[r2SCAN] CsNdW2O8 (C2/c, No. 15), neutral vacancy on the W sublattice, W-rich: energy of formation = 13.35 eV
[r2SCAN] TaCo47Ga16 (Fmm2): mass density = 9.09 g cm⁻³, energy above the lowest-energy combination of other phases = 20 meV/atom, crystal binding energy relative to isolated atoms = 4.40 eV/atom, density of states at the Fermi energy = 0.64 per eV per atom